At the r2SCAN+U level, BaMoF6 (R-3, No. 148) (remark: elastically unstable) shows a density of 4.07 g/cm³.
Experimentally, PuRu2 (Fd-3m) has a density of 14.06 g/cm³ (Cu2Mg type, Pu-rich, X-ray density). At the r2SCAN level, PuRu2 (Fd-3m, No. 227) shows a density of 13.9 g/cm³.
According to r2SCAN, Sc4ZrAu5 (Pmmm, No. 47) has a density of 10.7 g/cm³.
At the r2SCAN+rVV10 level, HgSn2Bi2 (P4/mbm, No. 127) shows a density of 9.52 g/cm³.
At the r2SCAN level, BaYSn2 (P4/mmm) (remark: elastically unstable) shows a density of 6.00 g/cm³.
At the r2SCAN level, Ag2ZnO4 (I4_1/a, No. 88) shows a density of 7.08 g/cm³.
At the r2SCAN+rVV10 level, AgAuIn2Se4 (I-42m, No. 121) shows a density of 6.45 g/cm³.
According to r2SCAN, Ba3SrIr2O9 (C2/c) has a density of 7.38 g/cm³.
According to r2SCAN+rVV10, Ag2MoO2F4 (C2/m) has a density of 5.89 g/cm³.
According to r2SCAN+rVV10, Cs2PuCl6 (cesium hexachloroplutonate(IV)) (P-3m1, No. 164) has a density of 4.24 g/cm³.
According to r2SCAN, Ba2Au3InSn4 (P-4m2, No. 115) has a density of 8.93 g/cm³.
At the r2SCAN level, Bi(CO3)F (P-62m, No. 189) shows a density of 6.76 g/cm³.
At the r2SCAN level, CeAgSi2 (Cmcm, No. 63) shows a density of 6.40 g/cm³.
At the r2SCAN level, LaCuSn3 (Cmmm, No. 65) shows a density of 7.31 g/cm³.
According to r2SCAN, SrCuMgF6 (P-31c) has a density of 3.86 g/cm³.
At the r2SCAN+U+rVV10 level, K3Mo2Br9 (P6_3/m, No. 176) (remark: elastically unstable) shows a density of 3.90 g/cm³.
According to r2SCAN, PdAu5Zn4 (P4/mmm, No. 123) (remark: elastically unstable) has a density of 14.3 g/cm³.
At the r2SCAN level, Ba2SrMg2 (Cmmm, No. 65) (remark: elastically unstable) shows a density of 3.03 g/cm³.
At the r2SCAN level, SrCuScTeS2 (Cmcm, No. 63) (remark: elastically unstable) shows a density of 4.48 g/cm³.
At the r2SCAN level, Ca2MnCrN4 (Pmmn, No. 59) (remark: elastically unstable) shows a density of 3.80 g/cm³.
At the r2SCAN level, CuP3O8 (C2/m, No. 12) shows a density of 3.23 g/cm³.
According to r2SCAN, LaGaGe (I4_1md, No. 109) has a density of 6.65 g/cm³.
At the r2SCAN+U level, Sr2La3Co4FeO15 (R3m, No. 160) shows a density of 6.60 g/cm³.
At the r2SCAN level, LaPdAlGe2 (I-4m2, No. 119) shows a density of 7.08 g/cm³.
Experimentally, UCo4B4 (P42/nmc) has a density of 9.39 g/cm³ (CeCo4B4 type, X-ray diffraction). At the r2SCAN level, UCo4B4 (P4_2/nmc, No. 137) shows a density of 9.78 g/cm³.
According to r2SCAN, Fe14GaAl (Cmmm) has a density of 7.64 g/cm³.
Experiment gives CuAl2 (θ, I4/mcm) a density of 4.36 g/cm³. According to r2SCAN, CuAl2 (copper dialuminide) (I4_1/amd, No. 141) has a density of 4.39 g/cm³.
According to r2SCAN+U, Mn2AlO6 (P-31m, No. 162) has a density of 4.75 g/cm³.
At the r2SCAN level, SrHfS3 (strontium hafnium sulfide) (R3c, No. 161) shows a density of 5.04 g/cm³.
According to r2SCAN, Ag2HgGeO4 (Fmm2, No. 42) has a density of 7.55 g/cm³.
At the r2SCAN level, SrCu4S3 (Cmcm) shows a density of 5.33 g/cm³.
According to r2SCAN, K4V2O7 (tetrapotassium divanadate) (C2/m, No. 12) has a density of 2.72 g/cm³.